DFT results

r²SCAN gives the PdPt3 (0001) surface [#194] (9.3 Å thick layer) a surface energy of 1.4 J/m². MACE-MPA-0 (machine-learned potential) predicts that Ta3NbS8 [R-3m] (remark: doubtful: it includes the strain energy of another functional's geometry) has an energy of mixing from TaS2 and NbS2 in the R-3m structure of -4.292 meV/atom. PBEsol gives Au substituting for Zn in Rh2NiZn4 [I4/mmm] (1 in 16) a substitution energy of 1.0 eV. PBEsol predicts that As6CoPd [#12] has a formation energy of -0.3 eV per atom. vdW-DF-cx gives the BaClHO (0 1 0) surface [#62] (7.1 Å thick layer) a calculated smallest direct gap of 5.084 eV. PBEsol predicts that the Cu2FePt3 (0 1 0) surface [#65] (5.8 Å thick layer) has a density of states within about 0.2 eV of the Fermi level of 0.768 states/eV per atom, a spin polarisation near the Fermi level of -33.54 % and a largest spin moment on one atom of 3.339 μB. r²SCAN predicts that the chalcopyrite BCuSe2 (1 1 0) surface [#122] (3.7 Å thick layer) has a calculated band gap of 2.2 eV. PBE0 gives GeAs2Te4 [R-3m] a calculated widest gap near the Fermi level of 0.812 eV and a calculated gap between filled and empty levels of 0.812 eV. HSE06+D3 predicts that a freestanding sheet of SSi [#36] (1 monolayer) has an ionization energy of 5.5 eV. r²SCAN+D3(BJ)-ATM gives the K2O5Ti2 (0 1 0) surface [#12] (7.5 Å thick layer) an electron affinity of 1.6 eV. r²SCAN+D3(BJ) gives Br2Zn [#137] a lattice constant a of 3.844 Å and a lattice constant c of 11.50 Å. Experiment gives it a = 3.87, c = 11.4 Å (HgI2 type (C13), tetragonal). PET-OMat-S+D3(BJ) (machine-learned potential) predicts that the (11-20) surface of In3GaAs4 [P3m1] (8.4 Å film) has a surface energy of 0.6 J/m². MS0 gives neutral Fe on the Ti site in FeIrTi2 [#123] (periodic cell with 32 atoms) a density of states within about 0.4 eV of the Fermi level of 0.513 states/eV per atom, a spin polarisation near the Fermi level of 32.87 %, a net spin moment of the cell of 7.2 μB and a largest spin moment on one atom of 2.686 μB. r²SCAN predicts that CoHfSi2Zr [#12] has a formation energy of -0.9 eV per atom. r²SCAN+rVV10 predicts that Al2Cr [#63] has a density of states within about 0.4 eV of the Fermi level of 0.315 states/eV per atom and a largest spin moment on one atom of 2.381 μB. r²SCAN+SOC gives the Hf2N4Zr3 (10-11) surface [#164] (5.4 Å thick layer) a density of states within about 0.2 eV of the Fermi level of 0.528 states/eV per atom. r²SCAN predicts that PdPtScZr [#216] has a formation energy of -1.0 eV per atom. PET-OMAD-S (machine-learned potential) predicts that Hg3Pb3S4SeTe [#8] has a bulk modulus of 32 GPa. HSE06 predicts that AlCa2Ga3Zn4 [#21] has a density of states within about 0.4 eV of the Fermi level of 0.296 states/eV per atom. SevenNet-0 (machine-learned potential) predicts that Pd5Ti2 [#15] has a bulk modulus of 159 GPa. PBEsol predicts that Al incorporated on the B sublattice in CrB-type BNb (1 of 14 replaced) has a density of states within about 0.4 eV of the Fermi level of 0.251 states/eV per atom. PBEsol+D3(BJ) predicts that a neutral vacancy on the Cd sublattice (site 4 of 7) in Cd7HgS8 [#156] (periodic cell with 48 atoms) (remark: doubtful: the moment doesn't fit the electron count, so bands are partly filled on this k-mesh) has a net spin moment of the cell of 0.804 μB and a largest spin moment on one atom of 0.194 μB. SevenNet-l3i5 (machine-learned potential) predicts that Ir6NiPdPt4 [#2] has a formation energy of 0.0 eV per atom. r²SCAN+rVV10 predicts that Sb incorporated on the Te sublattice (site 1 of 2) in SnTe2 [#186] (1 of 16 replaced) has a substitution energy of 0.3 eV.